compound, space group, case, method, remark, mean electron effective mass [electron masses]
Cd1 S1 Se1 Zn1, "R3m, #160", -, DFT-PBE, -, 0.10
Zn2STe, P-4m2, -, DFT-PBE, -, 0.13
Hg1 Mg2 Pb1 Se4, "P3m1, #156", 1/1 superlattice, MS2, -, 0.15
Ge1 O4 Pb1 Zn2, "P4mm, #99", 1/1 superlattice, DFT (LDA), -, 0.72
ordered Cd0.5Zn0.5S, "P3m1, #156", -, DFT-PBE, -, 0.15
Hf2 O8 Ti1 Zr1, "P-4m2, #115", 1/1 superlattice, DFT-PBE, -, 1.28
ordered Al0.5Ga0.5N, "P-4m2, #115", 2/2 superlattice, DFT-PBEsol, -, 0.23
S1 Se1 Sn4 Te2, "Pm, #6", -, rev-vdW-DF2, -, 0.21
Li3PSe4, I-42m, -, mBJ, doubtful, 1.45
Cd1 Hg1 S4 Zn2, "P3m1, #156", 1/1 superlattice, LDA (VWN), -, 0.09
SnGeC2, P63mc, -, DFT-PBEsol, -, 0.15
PbHfO3, P4mm, -, DFT-PBEsol, -, 0.31